Calculated properties

Fe on Si's site in alpha-quartz SiO2 [P3221] (charge -2, spin 2, about C2 symmetry, nucleus: O with 1 Si at 1.55 Å and 1 Fe at 1.95 Å, 1.95 Å from the atom with the most spin, mean of 2 alike) was studied in DFT-HSE06, where its ¹⁷O HFC principal value A_ii (lowest in magnitude) equals -7.47 MHz, its principal component of A(¹⁷O) with the second-largest magnitude equals -9.38 MHz, its ¹⁷O principal hyperfine coupling constant (largest in magnitude) equals -12.1 MHz and its core spin-polarisation contribution to A_iso(¹⁷O) equals 1.41 MHz.